Calculated properties

[DFT (PBEsol)] Al1 Fe1 P2 S6, nanosheet: heat of formation = -0.43 eV per atom
[DFT (r2SCAN)] B2 Co1 Fe1 [Pmn2_1] (remark: doubtful: it includes the strain energy of another functional's geometry): heat of formation = -0.25 eV per atom
[SevenNet-l3i5 (machine-learned potential)] Ge3 Pb2 Se6 Sn1, nanosheet: heat of formation = -0.31 eV per atom
[PET-OMat-S (machine-learned potential)] Co1 Mn1 Ti1 V1 [P4mm]: heat of formation = -0.30 eV per atom